Relaxed structures from a DFT study of interstitial O near the interface of GeO2 on Ge(001)

They can include metastable forms and reference structures, such as a clean host or a free molecule. Learned potentials proposed many of the starting structures, and made any amorphous part.

A periodic cell (Ge124H6O64, charge -2), relaxed in HSE06:
194
Lattice="11.3532 0 0 0 11.3532 0 0.4811 -0.3806 28.5721" pbc="T T T"
H 4.283 9.316 0.05
O 5 4.843 0.13
O 5.796 0.551 0.566
O 3.164 2.823 0.836
O 8.585 8.234 0.796
H 11.138 5.422 0.999
Ge 7.205 1.353 1.321
Ge 2.026 7.432 1.313
Ge 9.765 9.469 1.339
Ge 1.971 1.654 1.459
Ge 4.275 4.027 1.527
Ge 10.174 4.365 1.54
Ge 3.846 9.18 1.494
Ge 7.459 7.115 1.661
Ge 0.187 8.388 2.684
Ge 3.035 11.177 2.731
Ge 8.599 11.185 2.663
Ge 0.171 2.748 2.75
Ge 5.911 2.778 2.83
Ge 2.937 5.628 2.766
Ge 5.729 8.357 2.838
Ge 8.738 5.598 3.041
Ge 10.079 1.256 4.088
Ge 4.487 1.251 4.166
Ge 1.524 4.195 4.196
Ge 7.181 9.841 4.169
Ge 1.515 9.869 4.176
Ge 7.255 4.157 4.318
Ge 4.394 6.926 4.273
Ge 10.213 7.041 4.296
Ge 2.985 2.71 5.512
Ge 8.737 2.693 5.59
Ge 2.969 8.429 5.605
Ge 8.664 8.45 5.59
Ge 0.11 11.257 5.611
Ge 0.186 5.567 5.715
Ge 5.82 5.57 5.692
Ge 5.841 11.221 5.652
Ge 1.604 1.291 6.992
Ge 7.308 1.282 6.996
Ge 4.362 4.123 6.987
Ge 7.304 6.985 7.039
Ge 10.059 4.159 7.076
Ge 1.603 7.001 7.087
Ge 10.059 9.843 7.064
Ge 4.366 9.856 7.063
Ge 5.838 2.718 8.284
Ge 0.188 2.72 8.399
Ge 5.843 8.407 8.403
Ge 8.667 -0.094 8.515
Ge 3.09 0.032 8.521
Ge 8.543 5.467 8.534
Ge 3.013 5.552 8.487
Ge 0.142 8.406 8.471
Ge 10.047 6.94 9.823
Ge 1.623 9.857 9.787
Ge 10.181 1.304 9.878
Ge 1.556 4.126 9.885
Ge 4.455 7.003 9.871
Ge 7.248 9.773 9.891
Ge 7.048 3.921 10.039
Ge 4.66 1.522 10.059
O 5.947 2.627 11.106
Ge 2.996 8.428 11.237
Ge 2.977 2.743 11.331
Ge 8.826 2.776 11.27
Ge 5.819 5.589 11.319
Ge 11.498 5.58 11.262
Ge 8.703 8.378 11.296
Ge 5.784 11.108 11.315
Ge 0.21 11.181 11.27
Ge 7.058 1.534 12.398
Ge 1.59 7.001 12.623
Ge 1.611 1.242 12.711
Ge 7.24 6.986 12.72
Ge 10.107 9.834 12.71
Ge 4.402 4.174 12.754
Ge 10.164 4.167 12.755
Ge 4.367 9.764 12.782
Ge 8.56 0.041 13.796
Ge 11.584 2.669 14.108
Ge 2.952 5.618 14.097
Ge 8.676 5.587 14.137
Ge 11.581 8.38 14.095
Ge 5.836 2.731 14.156
Ge 5.797 8.357 14.18
Ge 2.998 -0.129 14.257
Ge 10.04 1.223 15.343
Ge 7.343 9.891 15.28
Ge 1.625 4.126 15.501
Ge 10.175 6.961 15.531
Ge 4.516 1.261 15.649
Ge 7.26 4.158 15.563
Ge 4.267 7.015 15.632
Ge 1.551 9.764 15.703
Ge 9.171 8.946 16.544
Ge 10.891 10.765 16.701
Ge 8.958 2.874 16.768
Ge 6.038 -0.226 16.882
Ge 3.336 3.033 16.909
Ge 11.332 5.263 16.875
Ge 5.641 5.444 16.877
O 10.085 4.097 17.333
Ge 2.952 8.403 17.27
O 4.516 4.222 17.526
H 6.894 0.62 17.825
H 0.567 5.664 18.21
O 6.399 6.39 18.192
O 8.434 8.796 18.17
O 10.847 0.131 18.348
O 8.476 2.152 18.33
O 2.535 2.473 18.397
Ge 4.71 9.722 18.363
O 2.111 7.435 18.589
O 3.98 11.066 19.266
O 10.692 7.487 19.382
O 6.754 3.886 19.575
O 5.514 8.723 19.607
Ge 6.373 7.214 19.725
Ge 9.209 8.394 19.664
O 1.121 9.716 19.733
Ge 8.261 3.009 19.813
Ge 0.978 7.983 19.805
Ge 11.096 10.776 19.901
Ge 2.629 2.96 20.056
O 9.637 3.994 20.209
O 3.858 4.167 20.308
O 7.964 7.474 20.446
O 1.138 3.736 20.492
O 9.725 9.848 20.499
Ge 5.521 4.412 20.71
Ge 3.995 0.222 20.911
O 5.665 6.133 20.927
O 11.538 0.697 20.972
O 2.915 1.572 21.069
O 8.044 1.909 21.152
Ge 10.971 3.872 21.316
O 5.613 0.691 21.367
O 1.261 7.543 21.475
O 3.524 10.24 21.919
Ge 6.586 1.922 22.108
O 10.922 5.383 22.138
O 5.894 3.526 22.172
Ge 11.285 1.073 22.648
O 10.7 2.707 22.578
O 5.689 8.406 22.589
Ge 0.441 6.716 22.782
Ge 4.442 9.5 23.191
O 10.144 -0.055 23.268
O 3.411 2.904 23.645
O 10.457 7.536 23.61
O 1.339 1.008 23.677
O 6.986 1.546 23.745
O 7.711 6.415 23.698
Ge 6.124 7.166 23.767
O 1.723 6.27 23.885
H 3.924 3.611 24.046
O 4.679 6.144 23.968
O 3.258 8.625 24.125
O 5.065 10.815 24.154
Ge 6.585 0.119 24.648
Ge 2.115 2.264 24.606
Ge 9.243 6.715 24.598
Ge 3.199 6.939 24.563
O 7.95 10.388 24.597
Ge 9.553 -0.282 24.899
O 0.971 3.537 24.904
O 10.037 5.247 25.118
O 6.05 8.215 25.172
O 10.445 9.779 25.625
H 9.536 0.994 25.716
O 2.813 1.55 26.033
Ge 11.229 4.314 25.997
O 8.73 7.618 26.013
O 6.443 0.668 26.296
O 3.094 6.688 26.285
O 1.672 10.262 26.443
Ge 7.097 7.997 26.533
O 10.37 3.021 26.808
O 0.52 7.761 26.901
Ge 11.547 9.463 26.912
Ge 2.666 0.176 27.08
O 0.851 5.13 27.199
O 6.409 6.594 27.283
Ge 1.756 6.631 27.449
O 4.206 10.775 27.408
O 6.902 9.448 27.478
Ge 5.94 10.929 27.551
O 8.095 4.325 27.667
Ge 9.345 3.221 28.231
O 1.806 0.652 28.513
O 8.609 1.646 28.534
Ge 6.949 5.404 28.455
O 10.864 9.904 28.455

A periodic cell (Ge124H6O64, charge +1, net moment 1 μB), relaxed in HSE06:
194
Lattice="11.3532 0 0 0 11.3532 0 0.4811 -0.3806 28.5721" pbc="T T T"
O 5.036 4.811 0.121
H 4.345 9.266 0.055
O 5.823 0.521 0.586
O 3.212 2.772 0.818
O 8.605 8.213 0.797
H 11.175 5.42 1.022
Ge 7.228 1.333 1.306
Ge 2.039 7.401 1.271
Ge 9.787 9.452 1.304
Ge 2.003 1.621 1.425
Ge 4.303 3.99 1.496
Ge 10.208 4.342 1.512
Ge 3.875 9.132 1.486
Ge 7.48 7.083 1.631
Ge 8.632 11.164 2.645
Ge 0.22 2.733 2.728
Ge 2.951 5.594 2.724
Ge 0.212 8.367 2.657
Ge 3.07 11.144 2.707
Ge 5.935 2.754 2.832
Ge 5.758 8.314 2.841
Ge 8.76 5.568 3.015
Ge 10.134 1.233 4.039
Ge 4.508 1.222 4.149
Ge 1.54 9.848 4.143
Ge 7.208 9.824 4.143
Ge 1.571 4.169 4.187
Ge 4.42 6.845 4.236
Ge 7.279 4.141 4.306
Ge 10.234 7.016 4.257
Ge 3.045 2.698 5.536
Ge 8.798 2.672 5.532
Ge 2.975 8.346 5.532
Ge 8.693 8.429 5.565
Ge 0.14 11.241 5.594
Ge 5.884 11.212 5.641
Ge 5.815 5.503 5.719
Ge 0.223 5.561 5.691
Ge 7.406 1.269 6.941
Ge 4.421 9.726 6.937
Ge 1.596 1.317 6.978
Ge 10.128 4.112 7.028
Ge 7.28 6.994 6.995
Ge 10.09 9.822 7.027
Ge 4.412 4.051 7.087
Ge 1.638 6.97 7.076
Ge 6.002 2.653 8.333
Ge 2.998 11.138 8.306
Ge 8.672 5.559 8.414
Ge 0.159 8.392 8.446
Ge 5.85 8.385 8.437
Ge 0.203 2.724 8.474
Ge 3.01 5.517 8.524
Ge 8.704 11.228 8.486
Ge 4.624 1.079 9.563
Ge 7.252 4.151 9.827
Ge 10.01 7.037 9.846
Ge 1.591 9.827 9.823
Ge 10.119 1.319 9.88
Ge 1.427 4.271 9.947
Ge 4.439 6.982 9.88
Ge 7.226 9.834 9.883
O 3.653 2.439 10.133
Ge 0.192 -0.123 11.28
Ge 5.784 -0.135 11.312
Ge 8.698 2.795 11.258
Ge 5.825 5.535 11.304
Ge 11.377 5.679 11.32
Ge 3.008 8.434 11.274
Ge 8.627 8.422 11.311
Ge 2.754 2.998 11.544
Ge 7.175 1.425 12.578
Ge 1.555 7.045 12.662
Ge 7.205 6.978 12.722
Ge 10.11 9.832 12.688
Ge 1.57 1.249 12.774
Ge 10.065 4.186 12.763
Ge 4.393 4.253 12.845
Ge 4.353 9.842 12.781
Ge 8.597 -0.007 13.9
Ge 11.521 2.708 14.127
Ge 5.823 2.745 14.171
Ge 8.643 5.626 14.184
Ge 2.929 5.685 14.174
Ge 5.757 8.378 14.165
Ge 11.561 8.422 14.153
Ge 2.974 -0.102 14.306
Ge 7.288 9.88 15.316
Ge 10.007 1.282 15.398
Ge 1.589 4.146 15.522
Ge 7.221 4.2 15.581
Ge 10.155 6.991 15.57
Ge 4.5 1.286 15.671
Ge 4.243 7.094 15.676
Ge 1.527 9.807 15.75
Ge 9.146 8.975 16.582
Ge 10.858 10.806 16.743
Ge 8.895 2.912 16.819
Ge 6.008 -0.207 16.915
Ge 3.306 3.057 16.941
Ge 11.311 5.29 16.92
Ge 5.608 5.494 16.909
O 10.05 4.128 17.314
Ge 2.924 8.46 17.331
O 4.464 4.278 17.509
H 6.913 0.648 17.801
O 6.369 6.444 18.197
O 8.402 8.842 18.188
H 0.547 5.663 18.259
O 10.795 0.175 18.367
O 8.42 2.184 18.357
O 2.524 2.48 18.41
Ge 4.689 9.764 18.428
O 2.067 7.456 18.579
O 3.984 -0.227 19.294
O 10.664 7.52 19.349
O 6.756 3.945 19.603
O 5.503 8.752 19.632
Ge 9.186 8.419 19.684
O 1.088 9.745 19.677
Ge 6.348 7.235 19.76
Ge 0.941 8.015 19.813
Ge 8.244 3.042 19.86
Ge 11.073 10.807 19.923
Ge 2.617 2.975 20.081
O 9.657 3.99 20.188
O 3.869 4.161 20.287
O 1.133 3.776 20.474
O 7.948 7.483 20.451
O 9.709 9.868 20.514
Ge 5.511 4.432 20.746
O 5.623 6.159 20.94
Ge 3.986 0.259 20.956
O 11.526 0.724 20.981
O 2.876 1.585 21.09
O 8.033 1.944 21.192
Ge 10.975 3.896 21.322
O 5.601 0.746 21.381
O 1.231 7.597 21.476
O 3.532 10.247 21.922
O 10.91 5.426 22.103
Ge 6.576 1.954 22.155
O 5.892 3.563 22.21
O 10.722 2.741 22.592
O 5.698 8.417 22.594
Ge 11.279 1.096 22.666
Ge 0.435 6.737 22.786
Ge 4.447 9.505 23.2
O 10.121 -0.024 23.267
O 3.448 2.861 23.648
O 10.458 7.548 23.626
O 1.332 1.002 23.691
O 7.717 6.42 23.702
O 6.978 1.564 23.784
Ge 6.131 7.172 23.77
O 1.728 6.274 23.864
O 4.688 6.147 23.962
H 3.965 3.565 24.051
O 3.26 8.627 24.126
O 5.061 10.823 24.163
Ge 3.204 6.937 24.544
Ge 2.14 2.246 24.608
Ge 9.248 6.709 24.602
O 7.946 10.39 24.613
Ge 6.582 0.121 24.665
Ge 9.55 -0.277 24.9
O 1.024 3.548 24.904
O 10.055 5.239 25.107
O 6.052 8.218 25.179
O 10.458 9.778 25.606
H 9.541 0.985 25.737
O 2.827 1.522 26.038
Ge 11.249 4.302 25.974
O 8.739 7.6 26.029
O 6.437 0.658 26.32
O 3.088 6.682 26.272
O 1.702 10.211 26.45
Ge 7.106 7.992 26.529
O 10.4 2.996 26.785
O 0.494 7.744 26.934
Ge 11.552 9.453 26.89
Ge 2.68 0.143 27.069
O 0.843 5.111 27.211
O 6.411 6.587 27.284
Ge 1.747 6.612 27.411
O 6.907 9.425 27.504
O 4.21 10.754 27.473
Ge 5.948 10.907 27.561
O 8.133 4.313 27.656
Ge 9.377 3.199 28.198
Ge 6.971 5.385 28.418
O 10.869 9.904 28.44
O 1.811 0.622 28.506
O 8.64 1.634 28.541

A periodic cell (Ge248H12O127), relaxed in HSE06:
387
Lattice="11.3532 11.3532 0 -11.3532 11.3532 0 0.4811 -0.3806 28.5721" pbc="T T T"
H -7.037 9.294 0.052
H 4.347 9.282 0.063
O -6.341 16.182 0.135
O 5.025 16.174 0.121
O -5.547 11.893 0.571
O 5.813 11.878 0.579
O -2.757 8.218 0.793
O 3.198 14.145 0.808
O -8.191 14.172 0.844
O -2.77 19.588 0.805
H -0.182 5.422 1.03
H -0.198 16.8 1.026
Ge 2.03 7.411 1.287
Ge -1.575 9.457 1.31
Ge -4.146 12.703 1.309
Ge 7.208 12.699 1.318
Ge 2.02 18.769 1.289
Ge -1.584 20.822 1.326
Ge -9.38 12.994 1.449
Ge 1.994 12.991 1.424
Ge -1.159 4.353 1.526
Ge -7.494 9.154 1.488
Ge 3.867 9.152 1.493
Ge -7.075 15.372 1.523
Ge 4.286 15.362 1.502
Ge -1.163 15.72 1.522
Ge -3.883 7.095 1.641
Ge -3.893 18.463 1.653
Ge -2.736 11.178 2.633
Ge 0.201 8.373 2.664
Ge -8.299 11.162 2.711
Ge 3.056 11.16 2.708
Ge 8.607 11.184 2.663
Ge 0.205 14.099 2.715
Ge 2.936 16.963 2.73
Ge 0.193 19.734 2.67
Ge 0.177 2.736 2.757
Ge 2.939 5.624 2.758
Ge -5.608 8.335 2.834
Ge -5.441 14.12 2.83
Ge 5.91 14.12 2.832
Ge 5.74 8.345 2.863
Ge -2.607 5.575 3.022
Ge -2.615 16.937 3.023
Ge -1.231 12.595 4.028
Ge -4.155 9.838 4.141
Ge 1.531 9.856 4.147
Ge 10.074 12.603 4.093
Ge 1.548 4.18 4.195
Ge -9.834 9.872 4.151
Ge 7.186 9.854 4.175
Ge -6.857 12.587 4.158
Ge 4.491 12.59 4.16
Ge 1.547 15.536 4.185
Ge 4.405 18.229 4.24
Ge -4.092 4.148 4.31
Ge 4.404 6.892 4.278
Ge -1.13 7.018 4.267
Ge -4.094 15.504 4.31
Ge -1.142 18.381 4.271
Ge -2.563 14.035 5.518
Ge -8.326 14.064 5.533
Ge 3.02 14.068 5.528
Ge 2.967 19.736 5.541
Ge -2.64 2.677 5.606
Ge -2.672 8.44 5.557
Ge 2.964 8.4 5.588
Ge -5.478 11.224 5.636
Ge 0.121 11.243 5.578
Ge -2.684 19.796 5.575
Ge 0.112 22.604 5.605
Ge 0.207 5.565 5.696
Ge 5.851 11.24 5.67
Ge -5.549 16.873 5.722
Ge 0.204 16.925 5.687
Ge 5.814 16.884 5.698
Ge -3.938 12.617 6.929
Ge -1.246 4.122 7.039
Ge -4.08 7.009 6.996
Ge -6.94 9.763 6.963
Ge -1.269 9.823 7.025
Ge 4.397 9.805 7.023
Ge -9.779 12.686 6.976
Ge 1.568 12.676 6.959
Ge -1.248 15.479 7.025
Ge -4.09 18.36 7.012
Ge -1.295 21.192 7.044
Ge 1.628 6.969 7.086
Ge 7.285 12.654 7.059
Ge -6.948 15.408 7.084
Ge 4.393 15.448 7.056
Ge 1.612 18.352 7.066
Ge -8.381 11.181 8.327
Ge -5.349 14 8.303
Ge -2.687 5.576 8.412
Ge -5.507 8.398 8.433
Ge 0.152 8.395 8.44
Ge 2.971 11.254 8.396
Ge 0.181 14.073 8.439
Ge -2.699 16.914 8.417
Ge 0.135 19.752 8.444
Ge 0.177 2.727 8.471
Ge 3.005 5.517 8.521
Ge 5.833 8.398 8.451
Ge -2.65 11.23 8.479
Ge 8.669 11.242 8.503
Ge 5.842 14.061 8.462
Ge 3.007 16.907 8.48
Ge -6.712 12.446 9.567
Ge -4.103 4.178 9.836
Ge -9.771 9.823 9.821
Ge 1.575 9.832 9.828
Ge 4.384 12.65 9.842
Ge -4.118 15.493 9.825
Ge -1.244 1.316 9.891
Ge 1.436 4.247 9.941
Ge -6.907 6.98 9.873
Ge -1.331 7.029 9.852
Ge 4.432 6.975 9.89
Ge -4.109 9.82 9.881
Ge 7.228 9.819 9.899
Ge -1.231 12.666 9.879
Ge 1.572 15.488 9.89
Ge -1.29 18.321 9.854
O -7.443 13.892 10.27
Ge -2.663 14.137 11.24
Ge 0.189 -0.133 11.271
Ge -2.668 2.793 11.253
Ge 5.808 5.518 11.302
Ge 0.039 5.661 11.312
Ge -8.346 8.427 11.252
Ge -2.713 8.414 11.307
Ge 3.001 8.439 11.263
Ge 8.653 8.383 11.301
Ge -5.557 11.2 11.291
Ge 0.186 11.223 11.28
Ge 5.765 11.239 11.284
Ge 3.009 14.067 11.306
Ge 0.131 16.915 11.279
Ge 5.838 16.902 11.299
Ge 2.778 3.001 11.545
Ge 7.19 12.747 12.574
Ge -4.185 12.77 12.568
Ge 1.581 18.353 12.63
Ge -4.136 6.98 12.726
Ge 1.556 7.043 12.655
Ge 7.214 6.954 12.709
Ge -1.248 9.828 12.693
Ge 10.128 9.799 12.679
Ge 1.616 12.607 12.717
Ge -1.266 15.512 12.737
Ge 4.414 15.502 12.735
Ge 1.589 1.236 12.753
Ge -1.286 4.179 12.755
Ge -6.994 9.831 12.761
Ge 4.365 9.841 12.766
Ge 4.374 4.268 12.875
Ge -2.761 11.344 13.888
Ge 8.623 11.322 13.881
Ge 0.188 2.704 14.102
Ge -5.593 8.374 14.149
Ge 0.204 8.412 14.143
Ge 5.768 8.37 14.139
Ge 0.204 14.041 14.079
Ge 5.839 14.07 14.145
Ge 2.955 16.956 14.089
Ge 0.229 19.731 14.119
Ge -2.71 5.611 14.176
Ge 2.919 5.707 14.187
Ge -5.534 14.09 14.156
Ge -2.696 16.954 14.152
Ge -8.368 11.237 14.288
Ge 2.979 11.245 14.281
Ge -4.071 9.879 15.308
Ge 7.298 9.868 15.298
Ge -1.316 12.625 15.368
Ge 10.033 12.623 15.38
Ge 1.587 4.148 15.519
Ge 1.604 15.477 15.49
Ge -1.194 18.325 15.543
Ge -1.205 6.983 15.563
Ge -4.116 15.533 15.566
Ge 7.227 15.523 15.569
Ge 4.254 18.386 15.617
Ge 4.258 7.101 15.674
Ge 1.529 9.803 15.733
Ge -6.854 12.633 15.66
Ge 4.505 12.626 15.652
Ge 1.539 21.127 15.717
Ge -2.214 8.967 16.566
Ge 9.154 8.955 16.554
Ge -0.492 10.795 16.724
Ge 10.877 10.785 16.713
Ge -2.444 2.892 16.799
Ge -2.426 14.257 16.789
Ge 3.311 3.059 16.921
Ge -0.05 5.283 16.91
Ge 5.621 5.484 16.884
Ge -5.345 11.146 16.905
Ge 6.019 11.137 16.892
Ge 3.314 14.398 16.919
Ge -0.023 16.632 16.881
Ge 5.616 16.82 16.884
O -1.31 4.121 17.32
Ge 2.927 8.457 17.312
O -1.271 15.464 17.314
Ge 2.935 19.759 17.279
O 4.474 4.273 17.503
O 4.466 15.618 17.513
H -4.446 11.992 17.806
H 6.922 11.987 17.785
O -4.977 6.422 18.176
O 6.397 6.41 18.188
O -2.952 8.822 18.178
O 8.42 8.803 18.168
H 0.581 17.011 18.213
H 0.54 5.655 18.251
O 10.831 11.505 18.344
O -2.903 13.524 18.33
O 8.44 13.518 18.346
O 2.539 2.471 18.398
Ge -6.665 9.733 18.389
Ge 4.7 9.75 18.406
O -0.544 11.513 18.355
O 2.528 13.819 18.393
O 2.071 7.457 18.575
O 2.089 18.785 18.569
O -7.397 11.078 19.271
O 3.995 11.109 19.286
O -0.671 18.845 19.349
O -0.686 7.511 19.357
O -5.848 8.735 19.609
O 5.514 8.731 19.611
O -4.608 15.256 19.576
O 6.748 15.27 19.583
Ge -5.001 7.219 19.732
Ge 6.365 7.217 19.738
Ge -2.168 8.408 19.673
O 1.091 9.738 19.705
Ge -2.15 19.748 19.664
O 1.107 21.073 19.675
Ge 0.947 8.006 19.809
Ge -3.107 14.373 19.83
Ge 8.245 14.379 19.841
Ge 0.962 19.343 19.798
Ge -0.284 10.797 19.913
Ge 11.092 10.784 19.899
Ge 2.621 2.964 20.066
Ge 2.611 14.313 20.061
O -1.709 3.988 20.193
O -1.716 15.345 20.19
O 3.86 4.163 20.29
O 3.856 15.503 20.291
O -3.406 7.47 20.44
O 7.961 7.473 20.442
O 1.128 3.747 20.464
O -1.653 9.861 20.501
O 9.722 9.851 20.487
O 1.122 15.106 20.457
Ge -5.84 15.767 20.722
Ge 5.506 15.772 20.723
O -5.729 6.144 20.915
O 5.647 6.138 20.925
Ge -7.37 11.584 20.925
Ge 3.983 11.598 20.943
O 0.188 0.696 20.968
O 0.154 12.074 20.973
O -8.459 12.926 21.073
O 2.871 12.924 21.074
O -3.318 13.267 21.158
O 8.029 13.283 21.176
Ge -0.381 3.877 21.313
O -5.75 12.063 21.347
Ge -0.386 15.241 21.307
O 5.595 12.086 21.383
O 1.236 7.57 21.471
O 1.245 18.929 21.468
O -7.831 10.235 21.914
O 3.527 10.24 21.919
O -0.436 5.396 22.115
Ge -4.776 13.277 22.118
Ge 6.574 13.301 22.14
O -0.439 16.769 22.095
O -5.462 14.885 22.18
O 5.89 14.91 22.191
Ge -0.067 1.073 22.648
O -0.643 2.711 22.572
O -5.667 8.403 22.589
O 5.69 8.409 22.587
O -0.641 14.091 22.583
Ge -0.087 12.446 22.657
Ge 0.434 6.721 22.782
Ge 0.436 18.082 22.776
Ge -6.916 9.496 23.192
Ge 4.444 9.5 23.197
O -1.243 11.33 23.266
O 10.137 11.301 23.257
O 3.427 2.881 23.644
O -0.902 7.535 23.611
O 3.425 14.224 23.636
O -0.898 18.896 23.611
O 1.338 0.999 23.678
O -3.646 6.414 23.702
O 1.321 12.354 23.681
O -4.373 12.893 23.75
O -3.64 17.769 23.692
Ge -5.233 7.166 23.771
Ge 6.126 7.167 23.764
O 6.973 12.918 23.773
O 1.724 6.269 23.87
O 1.721 17.621 23.866
O 4.683 6.142 23.961
H 3.938 14.932 24.035
O 4.677 17.495 23.968
H 3.947 3.579 24.051
O -8.102 8.623 24.124
O 3.258 8.622 24.125
O -6.295 10.815 24.148
O 5.061 10.819 24.157
Ge 3.201 6.933 24.549
Ge 2.124 2.252 24.602
Ge -2.113 6.709 24.599
O -3.409 10.38 24.614
O 7.944 10.394 24.596
Ge 2.125 13.598 24.602
Ge -2.109 18.062 24.592
Ge 3.194 18.288 24.552
Ge -4.774 11.465 24.651
Ge 6.579 11.476 24.657
O 0.989 3.537 24.893
Ge -1.806 11.07 24.902
Ge 9.549 11.075 24.89
O 1.006 14.891 24.912
O -1.311 5.241 25.114
O -1.303 16.593 25.095
O -5.309 8.217 25.175
O 6.051 8.214 25.17
O -0.888 9.774 25.596
O 10.44 9.781 25.621
H -1.82 12.33 25.742
H 9.539 12.351 25.707
Ge -0.118 4.302 25.98
O -2.621 7.613 26.018
O -8.542 12.89 26.036
O 2.826 12.87 26.022
Ge -0.118 15.659 25.979
O -2.621 18.951 26.018
O 3.087 6.677 26.274
O -4.925 12.016 26.3
O 6.437 12.015 26.31
O 3.076 18.039 26.277
O 1.698 10.213 26.447
Ge -4.255 7.998 26.528
Ge 7.101 7.992 26.526
O -9.675 10.237 26.456
O -0.969 3.001 26.794
O -0.979 14.365 26.791
O 0.499 7.739 26.916
Ge 0.198 9.447 26.89
O 0.491 19.109 26.927
Ge 0.184 20.816 26.906
Ge -8.689 11.516 27.078
Ge 2.678 11.498 27.066
O 0.846 5.108 27.204
O 0.832 16.475 27.206
O -4.944 6.593 27.282
O 6.399 6.596 27.287
Ge 1.748 6.61 27.423
O -7.154 10.769 27.45
O 4.212 10.753 27.448
Ge 1.737 17.976 27.427
O -4.457 9.439 27.49
O 6.912 9.436 27.485
Ge -5.417 10.92 27.551
Ge 5.947 10.913 27.555
O -3.232 4.323 27.658
O -3.243 15.689 27.669
Ge -1.989 3.209 28.212
Ge -1.996 14.575 28.211
Ge -4.391 5.394 28.428
O -0.491 9.897 28.434
Ge -4.405 16.757 28.441
O -9.553 11.999 28.513
O 1.811 11.983 28.498
O -2.735 13.008 28.542
O 8.621 12.998 28.548
O -0.499 21.265 28.453
